Simulation summary

Q: What does r²SCAN give for oxygen interstitial in a-In2O3 (at a site where it relaxes in charge state 0 to a peroxide ion, with O–In bonds of 2.12 and 2.20 Å on one O and 2.17 and 2.21 Å on the other) (remark: a learned potential made the glass; not checked against measurements, and a related check on crystals missed; a single hole may be bound too weakly; one site in one model)?
A: The (0/-) level's depth below the conduction band minimum is 0.02 eV, the (-/2-) level's depth below the conduction band minimum is 0.35 eV, the (0/-) level relative to the valence band maximum is 1.03 eV and the (-/2-) level relative to the valence band maximum is 0.71 eV.

Q: What does DD-PBE0 give for F_O in amorphous In-Ga-Zn-O (In:Ga:Zn = 1:4:1) (O site originally coordinated by two Ga at 1.81 and 1.91 Å and one In at 2.12 Å) (remark: a learned potential made the glass; not checked against measurements; one site in one model)?
A: The (+/-) level's depth below the conduction band minimum is -0.40 eV.

Q: What does HSE06 (relaxed in HSE06) give for O interstitial in an amorphous In-Ga mixed oxide (In:Ga = 3:1 by moles of metal) (avg. over sites) (remark: a learned potential made the glass; not checked against measurements, and a related check on crystals missed)?
A: The (0/-) level's depth below the conduction band minimum is 0.14 eV, the (-/2-) level's depth below the conduction band minimum is 1.11 eV, the (0/2-) level relative to the valence band maximum is 1.69 eV, the (0/-) level relative to the valence band maximum is 2.19 eV and the (-/2-) level relative to the valence band maximum is 1.22 eV.

Q: What does dielectric-dependent range-separated hybrid r2SCAN give for Cr_N defect in a freestanding h-BN monolayer (remark: the conduction band edge is a weakly bound state; such values missed their lab check)?
A: The (2+/+) level's depth below the conduction band minimum is 7.21 eV, the (+/0) level's depth below the conduction band minimum is 4.75 eV and the (0/-) level's depth below the conduction band minimum is 1.75 eV.